We ran HSE06 on r2SCAN geometries on Zr on Si's site at the perfect screw dislocation in Si (Fd-3m) (Burgers vector 1/2⟨110⟩, line along ⟨110⟩, core structure: glide set, reconstructed with a double period, one defect per 15.4 Å of line) (remark: the same calculation in r2SCAN missed its lab check) and found that its defect–dislocation binding energy at EF = EV + 0.22 eV, positive for attraction is 1.96 eV and its defect–dislocation binding energy at EF = EV + 0.95 eV, positive for attraction is 1.96 eV.
We ran r2SCAN meta-GGA on interstitial Li at the threading screw (c-type) dislocation in aluminum nitride (P63mc, #186) (b = [0001], line direction [0001], lowest-energy core found, one defect every 10.0 Å along the line) (remark: this method missed its lab check in Si; the core shifts or is rebuilt, so it depends on the defects' spacing) and found that its defect–dislocation binding energy at EF = EV + 1.18 eV, positive for attraction is 2.72 eV and its defect–dislocation binding energy at EF = EV + 3.33 eV, positive for attraction is 4.12 eV.
We ran dielectric-dependent r2SCAN hybrid on r2SCAN geometries on interstitial O at the 90° Shockley partial in Ge (Fd-3m) (Burgers vector 1/6⟨112⟩, line along ⟨110⟩, glide plane (111), core structure: glide set, with the single-period reconstruction, one defect per 16.1 Å of line) (remark: the same calculation in r2SCAN missed its lab check in Si; an electronic state is unsure) and found that its segregation energy to the dislocation for charge state 0, sign chosen so that positive means attraction is 0.91 eV.
When germanium on the gallium site at the undissociated basal-plane screw dislocation in gallium nitride (P63mc, #186) (Burgers vector 1/3⟨11-20⟩, line along ⟨11-20⟩, core structure: shuffle set, in the middle of a six-membered ring, one defect per 12.7 Å of line) is calculated with HSE06 on r2SCAN geometries (remark: the same calculation in r2SCAN missed its lab check in Si), the segregation energy to the dislocation for charge state +1, sign chosen so that positive means attraction is 0.09 eV.